Calculated properties

Calculations on the ligand transfer F* + BBr3 → Br* + BFBr2, which hands Br to a top Sc atom (originally bonded to 5 F) on ScF3(100) at its fivefold site (1.62 nm^2 surface supercell) with rev-vdW-DF2//r²SCAN+rVV10 (remark: not checked against measurements) yield an adsorption energy before reaction (negative if bound) of -1.15 eV, a reaction energy (from the separated reactants to the separated products) of -0.56 eV, a reaction energy (from the separated reactants to the adsorbed products, before desorption) of -1.69 eV and a desorption energy of the gaseous product of 1.12 eV.
Calculations on Si on Hf's site next to W on Hf's site in HfZrO4 (Pc) (polar orthorhombic phase, Hf and Zr in alternate (001) planes, charge -1, spin 3/2, about C1 symmetry, nucleus: Zr with 7 O at 2.05 to 2.28 Å, 3.42 Å from the atom with the most spin) with r²SCAN on HSE06 geometries yield a net spin on the atom (in its Voronoi cell) of 0.017 electrons.
Calculations on the vapor-phase ligand metathesis of RuHF4 with BH3 giving RuH2F3 and BH2F with PBE0-D3(BJ)//ωB97X-D3(BJ) (remark: not checked against measurements; a species has a lower, rearranged form; a species is a high-lying doublet, not what would really form) yield a reaction enthalpy at 298 K of -48.8 kJ/mol.
With r²SCAN+rVV10, we obtain for a Zn atom (in CH3Zn; bonded to C, and to 3 Co of the surface) of reacted ZnMe2 (split into CH3Zn (on Co) and CH3 (on Co)) on clean Co(0001) surface (surface coverage 1.19 nm⁻²) (remark: other products may be lower) a bond length Zn-C of 1.94 Å, a shortest bond length Zn-Co (to the surface) of 2.52 Å, a longest bond length Zn-Co (to the surface) of 2.53 Å and a height above the adsorbate-free surface's top heavy atom of 2.1 Å.